Computed values

| Compound | Symmetry | System | Functional | Remark | Result |
|---|---|---|---|---|---|
| CuPtF6 | R-3 | V substituting for Pt, 1 in 4 | r2SCAN+D3(BJ)-ATM | doubtful: it includes the strain energy of another functional's geometry | energy of substitution -8.35 eV |
| La9In3N2 | P-3m1 | O substituting for N, 1 in 4 | HSE12s | - | average DOS within approximately ±0.4 eV of the Fermi level 0.654 states/eV per atom |
| HfNb2Si2 | - | (100) slab, about 10 Å thick (on the ordered crystal's own axes), with Ta for the outermost Nb | mBEEF | - | average DOS within approximately ±0.2 eV of the Fermi level 0.634 states/eV per atom |
| RuRh2Ga3 | P-3m1 | gold substituting for ruthenium, 25% Au | MS2 | - | average DOS within approximately ±0.4 eV of the Fermi level 0.323 states/eV per atom |